First-principles data

LaZr4Zn5 [P4/mmm]
functional: r²SCAN
volume-normalized absorption cross section of a small nanosphere in water (400–700 nm): 13 μm²/μm³
volume-normalized absorption cross section of a small nanosphere in water (700–1350 nm): 4.7 μm²/μm³

TiPdSb [Pnma]
functional: r²SCAN
nearest-neighbour Pd–Sb distance: 2.62 Å
nearest-neighbour Ti–Sb distance: 2.80 Å